[DFT-PBEsol] Al2InGaTe4 [I222] (remark: doubtful: the cell and its end members may not have kept one structure): formation energy referenced to the I-42m phases of In3GaTe4 and Al3GaTe4 = -42.58 meV atom⁻¹